Formula & Case & Theory & Remark & Largest displacement of a host atom [Å] & Strain energy of the host lattice [eV] \\
\hline
interstitial nitrogen just below the aluminum-terminated (110) surface of Al$_3$Ti & 1.4 N atoms/nm², most stable site up to 2.15 Å deep & rev-vdW-DF2 & - & 0.17 & 0.17 \\
the transition state for diffusion of H into the N-terminated ε-TaN(10-11) surface & 1.2 H atoms/nm², between its most stable site up to 2.15 Å deep and that 2.15 to 4.3 Å deep & rev-vdW-DF2 & the saddle leads to a state with a displaced host atom & 1.06 & 1.32 \\
interstitial silicon just below the palladium (111) surface & 1.7 Si atoms/nm², most stable site 2.15 to 4.3 Å deep & rev-vdW-DF2 & metastable, as a structure with a displaced host atom lies lower & 0.43 & 1.88 \\
subsurface N interstitial in RhAl(110) (Al/Rh termination) & 1.3 N atoms/nm², most stable site 2.15 to 4.3 Å deep & rev-vdW-DF2 & - & 0.41 & 1.05 \\